* VCo2Zn (P4/mmm): DFT (r2SCAN) magnetic moment 0.00 μB/atom
* MnPd3Cu (C2/c): DFT (r2SCAN) formation energy -0.30 eV/atom
* KBa4(BO3)3 (Ama2): DFT (r2SCAN) electrons per atom (filled shells, O 2p) 5.2, band centre from the valence band top (filled shells, O 2p) -2.20 eV
* ZrMnIr2 (P4/mmm): DFT (r2SCAN) quadrupole coupling size (Mn) 7.74 MHz, highest NQR line (Mn) 2.17 MHz